At the r2SCAN+D3(BJ) level, Zn substituting for Sn (4-fold site) in La2Pd4Sn3Ge in C222 (1 in 9) (remark: doubtful: it includes the strain energy of another functional's geometry) shows a substitution energy of 0.2 eV. At the Stillinger-Weber (force field) level, cadmium mercury sulfide (CdHg2S3) in Imm2, orthorhombic shows a lowest optical phonon at the zone centre (negative if imaginary) of 70.37 cm⁻¹. According to r²SCAN, the intermetallic Cu5Al (10-10) surface in P-62m, hexagonal (slab thickness = 7.6 Å) has a density of states within about 0.2 eV of the Fermi level of 0.320 states/eV per atom. At the r²SCAN level, intermetallic Zr4CoNi in Cmme, orthorhombic shows a density of states within about 0.4 eV of the Fermi level of 1.103 states/eV per atom. According to r2SCAN+SOC, the (010) surface of SrAg2InGa in Imm2 (8.9 Å film) (remark: doubtful: it includes the strain energy of another functional's geometry) has a surface energy of 0.8 J/m2. At the MS-PBEl level, a neutral H interstitial in Fe4Pt3Pd in P4/mmm (32-atom cell, from the pure elements) (remark: doubtful: it includes the strain energy of another functional's geometry) shows a formation energy of 0.3 eV. At the GGA-PBEsol level, the (11-20) surface of Ti4Ru in R-3m (8.8 Å film) shows a calculated band gap of 0.0 eV. According to GGA-PBEsol, the (010) face of calcium vanadium oxide (CaV2O6) in C2/c, monoclinic (slab thickness = 9.8 Å) has an electron affinity of 4.7 eV. At the TM level, intermetallic TaMo8 in I4/mmm, tetragonal shows a density of states within about 0.2 eV of the Fermi level of 0.550 states/eV per atom. According to r2SCAN+D3(BJ), the InGa4NAs4 (11-20) surface in R3m, rhombohedral (slab thickness = 3.9 Å) has a surface energy of 0.7 J/m2. At the optPBE-vdW level, intermetallic ZnGa3Al12 in P4/mmm, tetragonal shows a density of states within about 0.4 eV of the Fermi level of 0.409 states/eV per atom. At the HSE12s level, a thin (11-20)-oriented layer of In4P3Sb (thickness ≈ 11 Å, indexed as {110} in the underlying cubic cell, Bi substituted for the outermost Sb) shows an ionization energy of 5.1 eV. According to PBEsol+D3(BJ), a neutral Ge-on-Si antisite (next to 1 Ge and 3 Sn) in SnSiGe2 in P3m1 (32-atom cell, from the pure elements) (remark: doubtful) has a formation energy of -0.1 eV. At the vdW-DF level, BrI in Cmcm, orthorhombic shows a bulk modulus of 7 GPa. According to r²SCAN, the neutral V_{Au} defect in intermetallic NiAu2Zn in P4/mmm, tetragonal (supercell of 32 atoms) has a mean outward shift of the defect site's first shell of neighbours of -0.078 Å and a largest shift of a host atom of 0.192 Å. At the r²SCAN level, the neutral Ag_{i} defect in silver indium sulfide (AgInS2) in R3m, rhombohedral (28-site supercell, all Δμ = 0 relative to the elemental phases) shows a formation energy of 0.6 eV. At the PET-MAD-S 1.6+D3(BJ) (machine-learned potential) level, InAl4As2Sb3 in Cm shows a shear modulus (Hill average) of 30.06 GPa, a Young's modulus (Hill average) of 76.56 GPa, a Poisson's ratio (Hill average) of 0.274, a Vickers hardness (empirical estimate) of 4.539 GPa, a longitudinal speed of sound in a polycrystal of 4.622 km/s and a transverse speed of sound in a polycrystal of 2.581 km/s. At the r²SCAN level, yttrium scandium aluminum nitride (YSc5AlN7) in Cm, monoclinic shows a lattice constant a of 13.92 Å, a lattice constant b of 3.187 Å and a lattice constant c of 7.820 Å. According to HSE, the intermetallic Ta8Nb (110) surface in I4/mmm, tetragonal (slab thickness = 7.0 Å) has a calculated band gap of 0.0 eV. According to r²SCAN, the Ti_{W} defect (next to 8 W) in intermetallic TaW3 in P4/mmm, tetragonal (1-in-24 replacement) has a lattice constant a of 4.518 Å, a lattice constant c of 3.195 Å, a mean distance from the doped site to its 8 nearest neighbours of 2.785 Å and a change in volume per atom of -0.039 %. According to GGA-PBEsol, a neutral Cr-on-Co antisite in CrMnCoSi in F-43m (32-atom cell, from the pure elements) (remark: doubtful) has a formation energy of 0.6 eV. At the HSE level, the neutral V_{Ni} defect in intermetallic Zr3PtNi2Zn3 in P31m, trigonal (supercell of 27 atoms) shows a density of states within about 0.4 eV of the Fermi level of 0.538 states/eV per atom. At the r2SCAN+D3(BJ)-ATM level, the neutral V_{Zn} defect (4-fold site) in intermetallic Sr2Zn3Ga5 in P-4m2, tetragonal (supercell of 30 atoms) shows a density of states within about 0.4 eV of the Fermi level of 0.321 states/eV per atom. According to GGA-PBEsol, the neutral V_{K} defect in rock-salt KBr in Fm-3m, cubic (supercell of 54 atoms) (remark: doubtful: the moment doesn't fit the electron count, so bands are partly filled on this k-mesh) has a net spin moment of the cell of 0.568 μB and a largest spin moment on one atom of 0.056 μB.